Within transition-state theory on ωB97M-V//r2SCAN+rVV10, the reaction [C5H7O2]* + Ru(dmbd)(CO)3 → [C5H7O2]Ru(dmbd)(CO)2* + CO (Ru(dmbd)(CO)3 = tricarbonyl(2,3-dimethylbutadiene)ruthenium) at a full inhibitor layer of acetylacetone (enol) (bound by Hacac + NH2* → C5H7O2* + NH3; 3.4 per nm²), less one molecule per cell, on amorphous Si3N4 surface with 4.3 NH2 nm⁻² and 4.3 NH nm⁻² (1.16 nm² cell, gas at 10 Pa) (remark: not checked against measurements; an unconfirmed saddle; its edge-sharing tetrahedra may be unusually reactive; one patch of a glass that a learned potential made; the slab has a lower form; with estimated vibrations) is found to have an Arrhenius activation energy for reaction from the adsorbed state (250 °C) of 1.89 eV, a log10(k/s⁻¹) from the adsorbed state at 250 °C of -4.0, a log10 of the rate constant of the reverse reaction in s⁻¹ at 250 °C of 5.7 and a log10 of the probability of reaction per gas-surface collision at 250 °C of -15.3.